| Formula | Symmetry | Method | Remark | Result |
|---|---|---|---|---|
| NbSn2 | P6222 | r²SCAN | - | L* (CIELAB colour) 78; redness (a*) 2; color parameter b* 2; chroma in the CIE L*a*b* colour space 2 |
| MoCu3Te4 | P-43m, #215 | r²SCAN+rVV10 | - | modulus of rigidity (G) 18.4 GPa; Young's modulus of elasticity 46.0 GPa; Poisson ratio 0.25; ρ 6.54 g/cm³; bulk modulus 30.6 GPa; universal anisotropy index A^U 0.26 |
| Ga4ZnPt3Ba2 | P-4m2, #115 | r²SCAN | - | unscreened free-carrier plasma energy ħω_p 4.28 eV; minimum principal-axis bare plasma energy ħω_p,min 2.91 eV; lowest plasmon energy 11.74 eV; localized surface plasmon resonance quality factor −ε_1/ε_2 at 633 nm 0.37; absorptance averaged over the solar spectrum in the opaque limit 36 %; daylight transmission at 10 nm thickness 28 % |
| PaSc2Na2Se6 | C2/m, #12 | r²SCAN+rVV10 | - | electron effective mass in a direction tilted 18 degrees from the a axis 0.85 m₀; electron effective mass along [010] 1.2 m₀; m_e* (18° from c*) 1.4 m₀ |
| LaMg2Ge2 | P4/mmm | r²SCAN | - | average interband dielectric loss factor ε″ over the 800–2500 nm band 20 |
| Ir2La3 | R-3, #148 | r²SCAN | - | B_0 68 GPa |
| In2Zn2Au4Ba3 | P-3m1, #164 | r²SCAN | - | n(Ba 5p) per atom summed over filled states 6.0; Ba 5p-band center vs. E_F (occupied states) -13.98 eV; n(Au 5d) per atom summed over filled states 9.8; Au 5d-band center vs. E_F (occupied states) -4.73 eV; n(Zn 3d) per atom summed over filled states 10; Zn 3d-band center vs. E_F (occupied states) -7.57 eV |
| CuAsO2 | C2, #5 | r²SCAN | - | ΔE_hull 73 meV/atom; E_coh 4.03 eV atom⁻¹; ρ 4.82 g/cm³ |
| Co3Y2Si | P63/mmc, #194 | r²SCAN | - | partial DOS of Y 4d states at E_F per eV and Y atom 0.48; partial DOS of Co 3d states at E_F per eV and Co atom 0.48; partial DOS of Si 3p states at E_F per eV and Si atom 0.22 |
| V3MgO4F4 | Pm, #6 | r²SCAN+U | - | distance between the nearest vanadium and oxygen atoms 1.85 Å; distance between the nearest magnesium and fluorine atoms 1.97 Å |
| Pd8AgSe2 | Cm | r²SCAN | - | N(E_F) 0.53 per eV per atom |
| AmScRa2O6 | Fm-3m, #225 | r²SCAN | - | n(O 2p) per atom summed over filled states 4.9; occupied O 2p band center relative to the valence band maximum -2.15 eV |
| MnLiIO6 | P312, #149 | r²SCAN | - | n-type DOS effective mass 2.8 m₀; effective conduction band density of states (300 K) 1.2e+20 per cm³; gap to the next-higher conduction band in the same spin channel 0.29 eV; effective mass of holes 2.8 m₀; density of states effective mass of holes 2.7 m₀; effective density of states for holes at T = 300 K 1.1e+20 per cm³ |
| ScU2B6C3 | P6/mmm, #191 | r²SCAN | - | computed E_gap with SO coupling 0.00 eV |
| Re2CaO8 | P-3m1, #164 | r²SCAN + SOC | - | valence-band spin splitting 0.00 meV; spin-splitting parameter α of the valence band 0.00 eV Å; SOC-induced conduction-band spin splitting 0.00 meV; SOC-induced spin-splitting parameter α (conduction band) 0.00 eV Å |
| PtMnSrO6 | P312, #149 | r²SCAN | - | ΔE_hull 73 meV/atom; E_coh 4.68 eV atom⁻¹; ρ 6.01 g/cm³; E_form (SOC) -1.614 eV atom⁻¹ |
| AcZrAsO2 | Cmcm | r²SCAN | - | n(Ac 6d) per atom summed over filled states 1.2; Ac 6d-band center vs. E_F (occupied states) -3.66 eV; n(Ac 5f) per atom summed over filled states 0.4; Ac 5f-band center vs. E_F (occupied states) -3.12 eV; n(Zr 4d) per atom summed over filled states 2.4; Zr 4d-band center vs. E_F (occupied states) -3.28 eV |
| AlGa2AuCa | Imm2, #44 | r²SCAN | - | single-crystal elastic constant C44 40.9 GPa; single-crystal elastic constant C55 39.2 GPa; single-crystal elastic constant C66 38.7 GPa |
| Li6MoN4 | P42/nmc | r²SCAN | - | n-type DOS effective mass 3.2 m₀; effective conduction band density of states (300 K) 1.4e+20 per cm³; ΔE to next CB 0.05 eV; effective mass of holes 1.7 m₀; density of states effective mass of holes 2.4 m₀; effective density of states for holes at T = 300 K 9.2e+19 per cm³ |
| Al3Pd4Mg | P4/mmm, #123 | r²SCAN | metallic, and in good metals electrons carry most of the heat | bulk/shear modulus ratio 2.79; longitudinal acoustic velocity 5.41 km/s; shear wave velocity 2.67 km/s; average acoustic velocity 3.00 km/s; Debye characteristic temperature 365 K; minimum lattice contribution to the thermal conductivity 1.0 W/m-K |
| GaZn2Ti9 | P4/mmm, #123 | r²SCAN | - | avg. Bader vol. (Ti) 14.2 Å^3; avg. Bader vol. (Zn) 21.6 Å^3; avg. Bader vol. (Ga) 22.9 Å^3 |
| Zn2Pd3Fe | P4/mmm, #123 | r²SCAN | - | mean net atomic charge of Fe from Bader analysis 0.65 e; mean net atomic charge of Pd from Bader analysis -0.52 e; mean net atomic charge of Zn from Bader analysis 0.45 e |
| Tl2Y2Te3Se | P3m1 | r²SCAN+rVV10 | - | m* of holes parallel to the (001) plane 0.34 m₀; hole effective mass along the c axis 0.18 m₀ |
| Pb3SI3Br | P21/m | r²SCAN+rVV10 | - | EFG tensor eigenvalue V_zz for S 2.52 ×10²¹ V/m²; electric field gradient asymmetry η at the sulfur nucleus 0.57; magnitude of e²qQ/h at the S site 4.23 MHz; maximum sulfur nuclear quadrupole resonance (NQR) frequency 2.23 MHz; EFG tensor eigenvalue V_zz for Br -9.64 ×10²¹ V/m²; electric field gradient asymmetry η at the bromine nucleus 0.12 |
| Zn5AuRh6 | Immm, #71 | r²SCAN | - | E_f -0.30 eV atom⁻¹ |
| SnCdNa2Se2S2 | C2, #5 | r²SCAN+rVV10 | - | distance between the nearest tin and sulfur atoms 2.41 Å; distance between the nearest tin and selenium atoms 2.53 Å; distance between the nearest cadmium and sulfur atoms 2.55 Å; distance between the nearest sodium and sulfur atoms 2.80 Å |
| AuIrLa2 | P21/m, #11 | r²SCAN | - | E_f -0.88 eV atom⁻¹ |
| TlHg3Sb2Br3 | Pbcm | r²SCAN+rVV10 shifted to the HSE06 gap | - | refractive index at 589 nm for light polarized along a 3.38; n_b(589 nm) 3.41; refractive index n_c at 589 nm 3.31 |
| FeSO3 | Pnma, #62 | r²SCAN+U | - | maximum sphere-projected spin moment 3.48 Bohr magnetons; average spin splitting in the highest 1 eV of occupied states 0.016 eV; average spin splitting within 1 eV above the conduction band minimum 0.010 eV; energy difference E_non-AM − E_AM between the most stable non-altermagnetic and altermagnetic orders 0.8 meV per magnetic atom |
| YAuIn2 | Cmcm | r²SCAN | - | ρλ along the worst axis 26.1 ×10⁻¹⁶ Ω m² |
| PdRhBaSb2 | P4/nmm, #129 | r²SCAN | - | density of states at the Fermi energy including spin-orbit interaction 0.52 per eV per atom |
| Pt2PdCa5 | I4/mcm, #140 | r²SCAN | - | ρλ along the worst axis 42.4 ×10⁻¹⁶ Ω m² |